Calculated properties

We ran HISS on interstitial O in non-crystalline In-Zn oxide of metal ratio In:Zn = 2:1 (at a site where it rests at charge 0 as a peroxide ion, with O bonded to In at 2.16 Å, In at 2.36 Å, In at 2.43 Å, In at 2.57 Å, and O bonded to In at 2.20 Å, In at 2.31 Å) (remark: a learned potential made the glass; not checked against measurements, and a related check on crystals missed; a single hole may be bound too weakly; one site in one model; includes a lasting rearrangement of the glass; a lower form of another sort isn't counted) and found that its transition level below conduction band (0/-1) is 0.48 eV and its transition level above valence band (0/-1) is 2.29 eV.
When an O vacancy in amorphous In-Ga-Zn oxide (In:Ga:Zn = 3:2:1) (174-atom sample no. 8) is calculated with HISS (remark: a learned potential made the glass; not checked against measurements), the transition level below conduction band (+2/0, between each charge's most stable site) is 0.18 eV.
When interstitial O in non-crystalline In-Zn oxide of metal ratio In:Zn = 1:3 (at a site where it rests at charge 0 as a peroxide ion, with O bonded to Zn at 2.01 Å, Zn at 2.09 Å, In at 2.21 Å, and O bonded to Zn at 1.97 Å, In at 2.15 Å) is calculated with DD-PBE0 (remark: a learned potential made the glass; not checked against measurements, and a related check on crystals missed; a single hole may be bound too weakly; one site in one model), the transition level below conduction band (0/-1) is 0.24 eV, the transition level below conduction band (-1/-2) is 1.29 eV, the transition level above valence band (0/-1) is 2.61 eV and the transition level above valence band (-1/-2) is 1.56 eV.
We ran HSE06 (relaxed in HSE06) on low-density a-InGaZnO₄ containing one V_O, ρ = 5.24 g cm⁻³ (168-atom cell, configuration 6) (remark: a learned potential made the glass; not checked against measurements; the RPA puts such levels lower in energy) and found that its transition level below conduction band (+2/0, between each charge's most stable site) is 0.14 eV.
We ran DD-PBE0 on interstitial O in amorphous In-Ga oxide (In:Ga = 1:5) (at a site where it rests at charge 0 as a peroxide ion, with O bonded to Ga at 1.87 Å, Ga at 2.12 Å, and O bonded to Ga at 1.89 Å) (remark: a learned potential made the glass; not checked against measurements, and a related check on crystals missed; one site in one model; includes a lasting rearrangement of the glass) and found that its transition level below conduction band (0/-2) is 2.08 eV and its transition level above valence band (0/-2) is 2.38 eV.
We ran r²SCAN+rVV10+SOC on Sb on B's site beside an adatom of H in free-standing monolayer h-BN (remark: the conduction band edge is a weakly bound state; such values missed their lab check) and found that its transition level below conduction band (+1/0) is 4.17 eV and its transition level below conduction band (0/-1) is 1.30 eV.
We ran DD-PBE0 on the Cl-for-O substitution in amorphous Ga-Zn oxide with 5 Ga to every 1 Zn (at the oxygen site whose three bonds to gallium measured 1.84, 1.92 and 1.96 Å before defect formation) (remark: a learned potential made the glass; not checked against measurements; one site in one model; one of its charges may have a lower form) and found that its transition level below conduction band (+1/-1) is 0.07 eV.
We ran DD-RSH-CAM on Cr incorporated on the Nb sublattice in ferroelectric NbLiO₃ (R3c) (remark: less sure for a partly filled d or f shell; a charge may not be stable; this method missed its lab check) and found that its transition level below conduction band (-2/-3) is 0.47 eV.
When La incorporated on the Mo sublattice in 2H-MoS₂ is calculated with DD-RSH-CAM (remark: not converged with the cell's size; less sure for a partly filled d or f shell; a charge may not be stable; this method missed its lab check), the transition level below conduction band (-2/-3) is 0.00 eV.
When Cl_O in a-Ga₂O₃ (at the oxygen site whose three bonds to gallium measured 1.86, 1.86 and 1.89 Å before defect formation) is calculated with r2SCAN meta-GGA (remark: a learned potential made the glass; not checked against measurements; one site in one model; one of its charges may have a lower form; may include the glass's own relaxation; includes a lasting rearrangement of the glass), the transition level below conduction band (+1/-1) is -0.45 eV.
When interstitial H in non-crystalline In-Si oxide of metal ratio In:Si = 5:1 (155-atom cell, configuration 1) is calculated with HISS (remark: a learned potential made the glass; not checked against measurements), the transition level below conduction band (+1/-1, between each charge's most stable site, counting only the hydride at -1) is -0.49 eV and the transition level below conduction band (+1/-1, between each charge's most stable site) is -0.38 eV.
When interstitial H in amorphous Sn-Zn oxide (Sn:Zn = 1:2) (154-atom sample no. 2) is calculated with HSE06 (relaxed in HSE06) (remark: a learned potential made the glass; not checked against measurements; the RPA puts such levels lower in energy; corrected for the glass's own relaxation), the transition level below conduction band (+1/-1, between each charge's most stable site, counting only the hydride at -1) is -0.67 eV and the transition level below conduction band (+1/-1, between each charge's most stable site) is -0.28 eV.
We ran HISS on interstitial H in non-crystalline In-Si oxide of metal ratio In:Si = 14:1 (152-atom cell, configuration 4) (remark: a learned potential made the glass; not checked against measurements) and found that its transition level below conduction band (+1/-1, between each charge's most stable site, counting only the hydride at -1) is -1.05 eV and its transition level below conduction band (+1/-1, between each charge's most stable site) is -0.63 eV.
When interstitial H in non-crystalline In-Sn oxide of metal ratio In:Sn = 5:1 (155-atom cell, configuration 1) is calculated with DD-PBE0 (remark: a learned potential made the glass; not checked against measurements), the transition level below conduction band (+1/-1, between each charge's most stable site, counting only the hydride at -1) is -1.24 eV and the transition level below conduction band (+1/-1, between each charge's most stable site) is -0.93 eV.
When H interstitial in amorphous In-Al-Zn-O (In:Al:Zn = 3:1:2) (154-atom cell, configuration 4) is calculated with HSE06 hybrid DFT (remark: a learned potential made the glass; not checked against measurements; the RPA puts such levels lower in energy), the transition level below conduction band (+1/-1, between each charge's most stable site, counting only the hydride at -1) is -1.02 eV and the transition level below conduction band (+1/-1, between each charge's most stable site) is -0.58 eV.
We ran HSE06 (relaxed in HSE06) on O-vacancy defect in a-In-W-Zn-O of metal composition In:W:Zn = 3:1:2 (atomic) (per-site values, averaged) (remark: a learned potential made the glass; not checked against measurements; the RPA puts such levels lower in energy; single trapped electrons weren't searched, and may be lower in hybrids; at some sites another trap is over 1 eV lower) and found that its transition level below conduction band (+2/0, with both charges kept at one site) is 0.48 eV.
When interstitial O in non-crystalline In-Zn oxide of metal ratio In:Zn = 1:5 (site that relaxes to a peroxide ion in charge state 0, with one O bonded to two In at 2.16 and 2.21 Å and the second O to two Zn at 1.97 and 2.00 Å) is calculated with HSE06 (relaxed in HSE06) (remark: a learned potential made the glass; not checked against measurements, and a related check on crystals missed; the RPA puts such levels lower in energy; one site in one model; includes a lasting rearrangement of the glass), the transition level below conduction band (0/-2) is 0.93 eV.
When an O vacancy in amorphous In-Zn oxide (In:Zn = 1:1) (mean over 6 sites with 1 In + 3 Zn around the O site) is calculated with HSE06 hybrid DFT (remark: a learned potential made the glass; not checked against measurements; the RPA puts such levels lower in energy; leaves out sites that trap nothing; some of its traps are shallow in r2SCAN, and may ionise in a larger cell), the transition level below conduction band (+2/0) is -0.60 eV and the transition level below conduction band (+2/0, after any downhill hop at each charge) is -0.84 eV.
When O-vacancy defect in a-In-Si-Zn-O of metal composition In:Si:Zn = 3:1:2 (atomic) (O site with 2 In + 1 Si neighbours, averaged over 4 sites) is calculated with HSE06 hybrid DFT (remark: a learned potential made the glass; not checked against measurements; the RPA puts such levels lower in energy; leaves out sites that trap nothing; some of its traps are shallow in r2SCAN, and may ionise in a larger cell), the transition level below conduction band (+2/0) is -0.62 eV and the transition level below conduction band (+2/0, with both charges kept at one site) is -0.21 eV.
We ran r2SCAN meta-GGA on H interstitial in amorphous In-Ga-Mg-O (In:Ga:Mg = 1:1:1) (154-atom cell, configuration 1) (remark: a learned potential made the glass; not checked against measurements; the RPA puts such levels lower in energy; corrected for the glass's own relaxation) and found that its transition level below conduction band (+1/-1, between each charge's most stable site, counting only the hydride at -1) is -0.67 eV and its transition level below conduction band (+1/-1, between each charge's most stable site) is -0.09 eV.
We ran HSE06 (relaxed in HSE06) on interstitial O in amorphous In-Ga oxide (In:Ga = 2:1) (at a site where it rests at charge 0 as a peroxide ion, with O bonded to Ga at 1.92 Å, In at 2.18 Å, and O bonded to In at 2.15 Å, In at 2.26 Å) (remark: a learned potential made the glass; not checked against measurements, and a related check on crystals missed; the RPA puts such levels lower in energy; one site in one model) and found that its transition level below conduction band (0/-2) is 0.82 eV.
When O interstitial in amorphous In-Ga-Zn-O (In:Ga:Zn = 2:3:1) (site whose relaxed q = 0 state is a peroxy group, bonds in Å: first O to Ga 2.09, In 2.26 and In 2.42, second O to In 2.18 and 2.28) is calculated with HSE06 hybrid DFT (remark: a learned potential made the glass; not checked against measurements, and a related check on crystals missed; a single hole may be bound too weakly; one site in one model; includes a lasting rearrangement of the glass; a lower form of another sort isn't counted), the transition level below conduction band (0/-1) is 0.74 eV, the transition level below conduction band (-1/-2) is 1.70 eV, the transition level above valence band (0/-1) is 2.09 eV and the transition level above valence band (-1/-2) is 1.13 eV.
We ran HSE06 (relaxed in HSE06) on O interstitial in amorphous In-Ga-Zn-O (In:Ga:Zn = 2:1:3) (at a site where it rests at charge 0 as a peroxide ion, with O bonded to Zn at 2.01 Å, Ga at 2.13 Å, Zn at 2.39 Å, and O bonded to Zn at 1.98 Å, Zn at 2.09 Å, In at 2.50 Å) (remark: a learned potential made the glass; not checked against measurements, and a related check on crystals missed; one site in one model; includes a lasting rearrangement of the glass) and found that its transition level below conduction band (-1/-2) is 0.73 eV, its transition level above valence band (0/-2) is 1.76 eV and its transition level above valence band (-1/-2) is 1.44 eV.
We ran HISS on V_O in a-In-Al-O (In:Al = 2:1) (per-site values, averaged) (remark: a learned potential made the glass; not checked against measurements; leaves out sites that trap nothing, so probably too deep for the whole film; some of its traps are shallow in r2SCAN, and may ionise in a larger cell) and found that its transition level below conduction band (+2/0) is 0.04 eV, its transition level below conduction band (+2/0, after any downhill hop at each charge) is -0.03 eV and its transition level below conduction band (+2/0, with both charges kept at one site) is 0.40 eV.